DFT results

| compound | system | theory | remark | result |
|---|---|---|---|---|
| amorphous Si₃N₄ film surface with NH₂ and NH site densities of 4.3 and 4.3 nm⁻², respectively | reaction N-[C3H7Cl2Si]* + HfCl4 → N-HfCl3* + [C3H7Cl2Si]Cl at a full inhibitor layer of trichloro(propyl)silane (bound by Si(nPr)Cl3 + H* → SiC3H7Cl2* + HCl; 2.6 per nm²), 1.16 nm² cell | r²SCAN+rVV10 | not checked against measurements; its edge-sharing tetrahedra may be unusually reactive; one patch of a glass that a learned potential made; the slab has a lower form | reaction energy from the separated reactants to the adsorbed products 0.33 eV; ΔE_r for non-interacting reactants going to non-interacting products 0.84 eV |
| dissociation of adsorbed CH₃CN into adsorbed CH₂CN and H on Cu(111) | - | optB88-vdW//rev-vdW-DF2 | not checked against measurements | reaction energy for separately adsorbed reactants and products 0.60 eV |
| dimer-reconstructed Si(100)-(2×1) surface with each dimer atom capped by one Br | etch step (*Si)2(*SiBr)SiBr + HBr(g) → (*Si)(*SiBr)SiBr2 + *SiH (HBr breaking the Si-Si back bond), 1.18 nm² cell | HSE06-D3(BJ)//r²SCAN+rVV10 | not checked against measurements; other bonds change too; the product probably lies well above its usual form | reaction energy relative to the separated reactants 0.95 eV |
| otherwise H-covered Si(001) with a (2×1) reconstruction | reaction SiH3* + H* → SiH2* + H2(g) (elimination from an adsorbed fragment; the group's H leaves with the other site's H, and its Si atom bonds to that site) at neighbouring atoms of two dimers in one row (Ge-SiH3 and Ge-H), 2.36 nm² cell | HSE06-D3(BJ)//r²SCAN+rVV10 | not checked against measurements | overall reaction energy, products separated 1.10 eV; reaction energy to the adsorbed products, before desorption 1.02 eV; energy of desorption of the gaseous product 0.08 eV |
| dissociation of adsorbed BH₂F into adsorbed BH₂ and F on Rh(111) | - | optB88-vdW//rev-vdW-DF2 | not checked against measurements | reaction energy for separately adsorbed reactants and products -0.47 eV |
| dissociation of adsorbed CH₃NH₂ into adsorbed CH₂NH₂ and H on Ni(111) | - | rev-vdW-DF2 | not checked against measurements | reaction energy for separately adsorbed reactants and products 0.09 eV |
| amorphous Al₂O₃ surface with an OH density of 7.2 nm⁻² | reaction O-H* + MoCl5 → O-MoCl4* + HCl at a full inhibitor layer of butylphosphonic acid (bound by BuPO3H2 + OH* → PC4H10O3* + H2O; 5.4 per nm²), less one molecule per cell,, 1.11 nm² cell | r²SCAN+rVV10 | not checked against measurements; one patch of a glass that a learned potential made; the reference layer relaxed to a lower form; the slab has a lower form | ΔE_r for non-interacting reactants going to non-interacting products -0.10 eV |
| dissociation of adsorbed AlCl₃ into adsorbed AlCl₂ and Cl on Ir(111) | - | rev-vdW-DF2 | this method puts whole depositions too far uphill | reaction energy for separately adsorbed reactants and products -0.05 eV |
| Al(CH₃CH(CH₃)O)Cl* → AlCl* + CH₃CH(CH₃)O* on the Al-terminated γ-TiAl(110) surface | - | optB88-vdW//rev-vdW-DF2 | this method puts whole depositions too far uphill | reaction energy for separately adsorbed reactants and products 0.40 eV |
| HCl* + O* → OH* + Cl* step on the Co/Si-terminated (110) facet of CoSi₂ | - | optB88-vdW//rev-vdW-DF2 | not checked against measurements | reaction energy for separately adsorbed reactants and products -0.46 eV |
| reaction Al(hfac)(CH3)* → Al(CH3)* + hfac* on Ru(0001) | hfac: hexafluoroacetylacetonate | optB88-vdW//rev-vdW-DF2 | this method puts whole depositions too far uphill | reaction energy for separately adsorbed reactants and products 1.12 eV |
| dissociation of SiClN(C(CH₃)(NCH₃))(CH₃)* into Me-amd* and SiCl* on Ni/Si-terminated NiSi(111) | Me-amd: N,N'-dimethylacetamidinate | r²SCAN+rVV10//rev-vdW-DF2 | not checked against measurements | reaction energy for separately adsorbed reactants and products -1.00 eV |
| amorphous HfO₂ surface with an OH density of 6.7 nm⁻² | reaction O-H* + Ru(EtCp)(dmpd) → O-Ru(dmpd)* + EtCpH (Ru(EtCp)(dmpd) = (2,4-dimethylpentadienyl)(ethylcyclopentadienyl)ruthenium), 1.19 nm² cell | optB88-vdW//r²SCAN+rVV10 | not checked against measurements; one patch of a glass that a learned potential made | reaction energy from the separated reactants to the adsorbed products -0.29 eV; ΔE_r for non-interacting reactants going to non-interacting products 0.54 eV; energy required to desorb the gaseous product 0.83 eV |
| a-Si:H with 10 at.% H (H₁₂Si₁₀₈ model) | reaction Si-Si + HF → Si-F + H-Si of one molecule with one Si-Si bond, at one 2.43 Å bond picked for a low product, with the attacked Si bonded to 4 Si, and the leaving Si to 4 Si at angles of 62°, 91° and 119° to the bond | r²SCAN on r²SCAN+rVV10 geometries | the same calculation in r2SCAN+rVV10 missed its lab check on reaction energies; a learned potential made the glass; some cells of the glass have a lower form | reaction energy relative to the gas-phase molecule and the pristine glass (negative = exothermic) -2.18 eV |
| organosilicate glass (SiCOH) with 25% of its bridges as Si-CH₂-Si (Si₃₂C₁₆O₄₈H₃₂ model) | reaction Si-C + HF → Si-F + H-C of one molecule with one Si-C bond, lowest found in a search over such bonds | PBE0-D3(BJ) on r²SCAN+rVV10 geometries | the same calculation in r2SCAN+rVV10 missed its lab check on reaction energies; the glass is a bond-switching model | reaction energy relative to the gas-phase molecule and the pristine glass (negative = exothermic) -1.61 eV |
| otherwise clean Al₀.₂₅Ga₀.₇₅N(10-10) surface | reaction CH3* + H* → CH4(g) (recombinative desorption) at two bonded surface atoms (Ga-CH3 and N-H), 1.29 nm² cell | rev-vdW-DF2//r²SCAN+rVV10 | not checked against measurements; one random arrangement of the alloy | overall reaction energy, products separated 1.53 eV; reaction energy to the adsorbed products, before desorption 1.33 eV; energy of desorption of the gaseous product 0.20 eV |
| Pt(111) whose terrace holds 3.7 F atoms per nm² | etch step *PtF + *F → PtF2(g) (the Pt is an adatom, and takes F from the terrace), 1.07 nm² cell | rev-vdW-DF2//r²SCAN+rVV10 | not checked against measurements; its electronic state is in doubt; the open-shell product is less sure | ΔE_rxn including desorption of the products 2.40 eV; ΔE_des of the volatile product from its most stable adsorbed configuration located 2.66 eV |
| amorphous MoO₃ surface bearing 4.1 OH groups per square nanometer, a model of the native oxide on Mo metal | reaction O-[C3H9Si]* + MoO2Cl2 → O-MoOCl2(O[C3H9Si])* at a full inhibitor layer of (dimethylamino)trimethylsilane (bound by SiMe3(NMe2) + H* → SiC3H9* + C2H7N; 2.7 per nm²), less one molecule per cell,, 1.46 nm² cell | ωB97M-V//r²SCAN+rVV10 | not checked against measurements; one patch of a glass that a learned potential made | reaction energy from the separated reactants to the adsorbed products 0.06 eV |
| reaction Ti(N(CH3)2)(Cp)* → Ti(Cp)* + N(CH3)2* on Si-terminated C54-TiSi2(111) | - | RPBE//rev-vdW-DF2 | this method puts whole depositions too far uphill | reaction energy for separately adsorbed reactants and products -0.63 eV |
| MoO(OH)Cl* dissociation to Mo(OH)Cl* and O* on the Mo/N termination of β-Mo₂N(001) | - | r²SCAN+rVV10//rev-vdW-DF2 | this method puts whole depositions too far uphill | reaction energy for separately adsorbed reactants and products 0.81 eV |
| elementary step SiI₃N(C(CH₃)(NCH₃))(CH₃)* → SiI₃* + Me-amd* over Ni-terminated δ-Ni₂Si(100) in the b < a < c setting | Me-amd: N,N'-dimethylacetamidinate | optB88-vdW//rev-vdW-DF2 | not checked against measurements; a lower, chelated state may have been missed | reaction energy for separately adsorbed reactants and products -1.56 eV |
| CH₃CHCH* -> CH₃CCH* + H* on RhSi(011) with the MnP structure, Si-terminated, in the b < a < c setting | - | r²SCAN+rVV10//rev-vdW-DF2 | not checked against measurements | reaction energy for separately adsorbed reactants and products 0.02 eV |
| amorphous SiO2 with 4.1 OH per nm² | reaction toluidine → C7H8N* + H* (by N-H scission, opening one of the surface's Si-O bonds; toluidine = p-toluidine), 1.45 nm² cell | optB88-vdW//r²SCAN+rVV10 | not checked against measurements; one patch of a glass that a learned potential made; the slab has a lower form | reaction energy from the separated reactants to the adsorbed products -0.47 eV |
| dissociation step *CH₂C(O)CC(C)O → *CH₂C(C)O + *CCO on the (110) facet of Mo | - | RPBE//rev-vdW-DF2 | not checked against measurements | reaction energy for separately adsorbed reactants and products -0.71 eV |
| the reaction SiH3SiH* → SiH3* + SiH* on Si-terminated TiSi(210) (axes b < c < a) | - | RPBE//rev-vdW-DF2 | not checked against measurements | reaction energy for separately adsorbed reactants and products 0.23 eV |
| amorphous Ta2O5 with 4.7 OH per nm² | reaction RuCpEt(CO)2 → Ru(C5H5)Et(CO)* + CO (RuCpEt(CO)2 = dicarbonyl(cyclopentadienyl)(ethyl)ruthenium), 1.27 nm² cell | r²SCAN+rVV10 | not checked against measurements; one patch of a glass that a learned potential made; the slab has a lower form | reaction energy from the separated reactants to the adsorbed products 0.85 eV; ΔE_r for non-interacting reactants going to non-interacting products 1.06 eV; energy required to desorb the gaseous product 0.21 eV |
| clean Si(001)-2×1 at an in-plane strain of −1.5% | reaction In (adatom) + Si (top layer) → In (top layer) + Si (adatom) (an adatom's exchange into the top layer), 2.29 nm² cell | RPBE//r²SCAN+rVV10 | not checked against measurements | reaction energy, E(products) − E(reactants) 1.05 eV |
| fluorosilicate glass (SiOF) with 7% F (modelled as Si36F8O68) | reaction Si-F + HF → Si-F + HF of one molecule with one Si-F bond, at one 1.58 Å bond picked as typical, with the attacked Si bonded to F at 1.58, O at 1.60, O at 1.60 and O at 1.61 Å, and the leaving F to 1 Si | r²SCAN+rVV10 | this method missed its lab check on reaction energies; the glass is a bond-switching model; an exchange, so it measures only a rearrangement of the glass | energy of reaction (referenced to the free gas and pristine glass, with the byproduct desorbed to the gas phase, negative when favorable) 0.00 eV |
| decomposition of chemisorbed or physisorbed CH₂CHC to surface-bound CHCHC and H on Al/Sc-terminated Al₃Sc(111) | - | r²SCAN+rVV10//rev-vdW-DF2 | not checked against measurements | reaction energy for separately adsorbed reactants and products -0.21 eV |
| CH₄(a) → CH₃(a) + H(a) on the Al-terminated (110) face of Al₃Ta | - | RPBE//rev-vdW-DF2 | not checked against measurements | reaction energy for separately adsorbed reactants and products 0.67 eV |
| clean (110) face of GaP | reaction Bi (adatom) + P (top layer) → Bi (top layer) + P (adatom) (an adatom's exchange into the top layer), 1.25 nm² cell | r²SCAN+rVV10 | not checked against measurements | reaction energy, E(products) − E(reactants) 1.12 eV; reaction energy for forming the product at the most favorable site found 1.06 eV |
| amorphous TiO₂ surface with an OH density of 4.1 nm⁻² | reaction HfI4 → HfI3* + I*, 1.46 nm² cell | r²SCAN+rVV10 | not checked against measurements; one patch of a glass that a learned potential made; other bonds change too | reaction energy from the separated reactants to the adsorbed products -1.72 eV |